According to SCAN, CdPd5As in No. 123 has a density of states within about 0.2 eV of the Fermi level of 0.335 states/eV per atom. According to AM05, SrCaNi2Zn in Imm2 has a density of states within about 0.2 eV of the Fermi level of 0.539 states/eV per atom. At the r²SCAN level, PtNiGeSi in No. 25 shows a density of states within about 0.2 eV of the Fermi level of 0.224 states/eV per atom and a mean Fermi velocity of 6.514 10⁵ m/s. According to HSE12s, BaMgCu2 in No. 166 (with the lattice vectors of BaMgAu2) has a density of states within about 0.2 eV of the Fermi level of 0.502 states/eV per atom and a mean Fermi velocity of 6.302 10⁵ m/s. At the HSE06 level, Pb5Si2C in No. 156 (remark: doubtful) shows a density of states within about 0.2 eV of the Fermi level of 0.293 states/eV per atom. At the MS0 level, CoPd2Ni in No. 123 (remark: doubtful: the cell isn't fully relaxed) shows a density of states within about 0.2 eV of the Fermi level of 1.349 states/eV per atom, a mean Fermi velocity of 2.577 10⁵ m/s, a spin polarisation near the Fermi level of -81.10 % and a largest spin moment on one atom of 2.217 μB. At the r2SCAN-L level, HfNb2TaC4 in No. 47 (with the lattice vectors of TiNb2TaC4) shows a density of states within about 0.2 eV of the Fermi level of 0.341 states/eV per atom. According to TASK, GePb3 in I-42d has a density of states within about 0.2 eV of the Fermi level of 0.178 states/eV per atom.